DFT results

Sc2Ni in #62 by r2SCAN → mean Bader basin volume V_Bader of Sc 13.0 Å^3, mean Bader basin volume V_Bader of Ni 30.0 Å^3
C16H18BrNO2 in #4 by r2SCAN+rVV10 → mean Bader basin volume V_Bader of C 10.2 Å^3, mean Bader basin volume V_Bader of H 5.8 Å^3, mean Bader basin volume V_Bader of O 17.4 Å^3, mean Bader basin volume V_Bader of N 13.0 Å^3, mean Bader basin volume V_Bader of Br 35.1 Å^3
CeRh3B in #221 by r2SCAN → mean Bader basin volume V_Bader of Ce 17.2 Å^3, mean Bader basin volume V_Bader of Rh 16.9 Å^3, mean Bader basin volume V_Bader of B 6.7 Å^3
Sc2HfRh3 in Cmmm by r2SCAN → mean Bader basin volume V_Bader of Sc 10.2 Å^3, mean Bader basin volume V_Bader of Hf 13.1 Å^3, mean Bader basin volume V_Bader of Rh 22.5 Å^3
BaHgMnCl4 in P21/m by r2SCAN+U+rVV10 → mean Bader basin volume V_Bader of Ba 26.6 Å^3, mean Bader basin volume V_Bader of Hg 39.9 Å^3, mean Bader basin volume V_Bader of Mn 12.9 Å^3, mean Bader basin volume V_Bader of Cl 31.8 Å^3
LiTaSe3 in #5 by r2SCAN → mean Bader basin volume V_Bader of Li 3.8 Å^3, mean Bader basin volume V_Bader of Ta 13.5 Å^3, mean Bader basin volume V_Bader of Se 33.4 Å^3
HfTaFe4 in #216 by r2SCAN → mean Bader basin volume V_Bader of Hf 13.4 Å^3, mean Bader basin volume V_Bader of Ta 16.4 Å^3, mean Bader basin volume V_Bader of Fe 13.4 Å^3
RbK2VF5 in Immm by r2SCAN+U → mean Bader basin volume V_Bader of Rb 26.1 Å^3, mean Bader basin volume V_Bader of K 19.1 Å^3, mean Bader basin volume V_Bader of V 9.9 Å^3, mean Bader basin volume V_Bader of F 15.7 Å^3
ZnMnIn2F6 in #225 by r2SCAN+U → mean Bader basin volume V_Bader of Zn 8.5 Å^3, mean Bader basin volume V_Bader of Mn 9.7 Å^3, mean Bader basin volume V_Bader of In 23.8 Å^3, mean Bader basin volume V_Bader of F 13.3 Å^3
TlCdAsBr6 in #149 by r2SCAN+rVV10 → mean Bader basin volume V_Bader of Tl 32.4 Å^3, mean Bader basin volume V_Bader of Cd 17.0 Å^3, mean Bader basin volume V_Bader of As 16.0 Å^3, mean Bader basin volume V_Bader of Br 37.7 Å^3
B5H9 in #107 by r2SCAN+rVV10 → mean Bader basin volume V_Bader of B 6.4 Å^3, mean Bader basin volume V_Bader of H 10.6 Å^3
Tl2YP2S7 in C2/c by r2SCAN+rVV10 → mean Bader basin volume V_Bader of Tl 31.8 Å^3, mean Bader basin volume V_Bader of Y 14.7 Å^3, mean Bader basin volume V_Bader of P 10.0 Å^3, mean Bader basin volume V_Bader of S 28.4 Å^3